Simulation summary

orthorhombic Li2CuVO4 (Imma, orthorhombic)
functional: r²SCAN+U
heat of formation: -1.98 eV/atom

KNa2Sb (Fm-3m)
functional: DD-RSH-CAM with spin-orbit coupling
calculated energy band gap: 1.64 eV
lab value: band gap 1.0 eV (cubic, p-type photocathode)

monoclinic Eu3Cu2Se4 (C2/m, monoclinic)
functional: r²SCAN
volumetric mass density: 6.71 g/cm3
energy above the lowest-energy combination of other phases: 98 meV/atom
E_coh: 4.25 eV/atom
DOS(E_F): 0.16 per eV per atom

monoclinic V(AsO4)F (C2/c, monoclinic)
functional: r²SCAN+U+rVV10
average volume per atom: 12.7 Å³/atom

Ca3AsP (Pnma)
functional: HSE
calculated smallest valence-to-conduction band separation at the same k-point: 1.87 eV

triclinic PdB3 (P-1, triclinic)
functional: r²SCAN
volumetric mass density: 6.27 g/cm3
energy above the lowest-energy combination of other phases: 86 meV/atom
E_coh: 5.69 eV/atom
DOS(E_F): 0.12 per eV per atom

triclinic BaRuI6 (P-1, triclinic)
functional: r²SCAN
volumetric mass density: 4.32 g/cm3
energy above the lowest-energy combination of other phases: 25 meV/atom
E_coh: 2.82 eV/atom

monoclinic Mn5NiSi6 (P2_1/m, monoclinic)
functional: r²SCAN
shear modulus: 80 GPa
E-modulus: 193 GPa

monoclinic ordered Sn0.5Ge0.5O2 (P2_1/c, monoclinic)
functional: r²SCAN+rVV10
average volume per atom: 10.6 Å³/atom

tetragonal ZnGa2GeAs4 (I-42m, tetragonal)
functional: r²SCAN
average volume per atom: 22.6 Å³/atom

orthorhombic CaY2Po4 (Cmcm, orthorhombic)
functional: r²SCAN+rVV10
volumetric mass density: 7.04 g/cm3
energy above the lowest-energy combination of other phases: 52 meV/atom
E_coh: 4.34 eV/atom

tetragonal CsAg (I4_1md, tetragonal)
functional: r²SCAN
average volume per atom: 52.6 Å³/atom